DFT results

At the r2SCAN with HSE06 band edges level, a europium substitutional on yttrium (EuY) in YAB (YAB) in R32 (in the growth that favours it most) shows a formation energy with Fermi level at valence band top (charge 0) of -0.06 eV and a formation energy with Fermi level at valence band top (charge -1) of 3.87 eV.
At the DFT-HSE06 level, C on O's site next to Ti on Hf's site in monoclinic HfO2 in P21/c (remark: C_O–Ti_Hf(+6) may not be converged) shows a transition level above valence band (+6/+4) of 2.11 eV and a transition level below conduction band (+6/+4) of 3.58 eV.